Computed values

According to HSE06, an iridium-for-silicon substitution (IrSi) in α-quartz silica (charge -3, spin 1, about C1 symmetry, nucleus: O with 2 Si at 1.58 to 1.68 Å, 3.23 Å from the atom with the most spin) (remark: the ground state is unsure) has an isotropic ¹⁷O HFCC of -8.03 MHz, a ¹⁷O anisotropic HFCC A_aniso (A∥ = A_iso + 2A_aniso) of -1.17 MHz, a ¹⁷O NQCC of -5.28 MHz, a quadrupole asymmetry parameter of 0.20, an atomic spin population (Voronoi partitioning) of 0.020 electrons and a s-projected spin magnetization within the atom's PAW sphere of 0.002 electrons. At the HSE06 level, a pair made of a silicon-for-hafnium substitution and an oxygen interstitial (Si_Hf–O_i) in m-hafnium oxide (charge -1, spin 1/2, about C1 symmetry, nucleus: O with 3 Hf at 2.00 to 2.14 Å and 1 O at 2.26 Å, 3.64 Å from the atom with the most spin) (remark: this charge is never the stable one) shows an isotropic ¹⁷O HFCC of -5.84 MHz, a ¹⁷O anisotropic HFCC A_aniso (A∥ = A_iso + 2A_aniso) of -5.48 MHz, a ¹⁷O NQCC of 2.76 MHz, a quadrupole asymmetry parameter of 0.28, an atomic spin population (Voronoi partitioning) of 0.028 electrons and a s-projected spin magnetization within the atom's PAW sphere of 0.001 electrons.